DFT results

Task: estimate the DFT-HSE06 result for ordered Cd0.5Mg0.5S in P4/mmm.
Answer: density 4.368 g/cm³, mean distance to the nearest neighbour 2.672 Å, lattice constant a 3.778 Å, lattice constant c 5.348 Å and mean distance from the Cd site to its 6 nearest neighbours 2.672 Å

Task: estimate the DFT-HSE06 result for KNa2BiO4 in I-42m.
Answer: theoretical band gap 3.25 eV

Task: estimate the optPBE-vdW result for Mn2AlGe in I4mm (uniaxial strain ∥ [110]: +2%).
Answer: volume 13.9 Å³/atom

Q: What does DFT-PBEsol give for HgSiF6 in R-3?
A: The bulk modulus is 25 GPa.

Q: What does PET-OMat-S (machine-learned potential) give for ordered Mg0.25Hg0.75S0.5Se0.5 in Fmm2?
A: The formation energy is -0.44 eV/atom.

Task: estimate the DFT-r2SCAN result for ordered WGe0.5Si1.5 in C2.
Answer: mean distance from the W site to its 10 nearest neighbours 2.642 Å

Task: estimate the GW (G0W0@r2SCAN) result for ordered MgSe0.25Te0.75 in R3m (-2.4% equibiaxial strain in (0001), other strain components zero).
Answer: theoretical smallest direct gap 3.567 eV

Q: What does SevenNet-l3i5 (machine-learned potential) give for In5Al2As4Sb3 in R3m?
A: The shear modulus (Hill average) is 18.25 GPa, the Young's modulus (Hill average) is 48.36 GPa, the elastic constant C11 is 71.65 GPa, the elastic constant C12 is 33.51 GPa, the elastic constant C13 is 30.74 GPa and the elastic constant C33 is 81.04 GPa.

Q: What does DFT-r2SCAN give for GeSi4C5 in I-4?
A: The formation energy is -0.23 eV/atom.

Task: estimate the DFT-PBEsol result for GdZn2Al2 in I4/mmm.
Answer: transverse speed of sound in a polycrystal 2.955 km/s and elastic Debye temperature 371.8 K

Task: estimate the N12-SX result for zinc-blende GaAs in F-43m (+1.2% uniaxial strain along [111]).
Answer: theoretical band gap 1.27 eV
Experimentally, unstrained GaAs (F-43m) has a band gap of 1.42 eV (300 K, bulk).

Q: What does DFT (LDA) give for Rb2NaRhI6 in P-3m1?
A: The theoretical band gap is 1.07 eV.

Task: estimate the MACE-MPA-0 (machine-learned potential) result for Ba2Bi3 in Immm (+2% biaxial strain in the (001) plane, other dimensions held) (remark: without LO-TO splitting).
Answer: highest zone-center phonon frequency 89 cm-1

Task: estimate the MS-PBEl result for Pb2Ge3C in Imm2.
Answer: density of states within about 0.2 eV of the Fermi level 0.348 states/eV per atom

Task: estimate the rVV10 result for V3C2N in Immm ((001) in-plane biaxial strain of +1.5%).
Answer: theoretical band gap 0.00 eV

Q: What does DFT-HSE06 give for MgPd3Pt2 in P-3m1?
A: The formation energy is -0.38 eV/atom.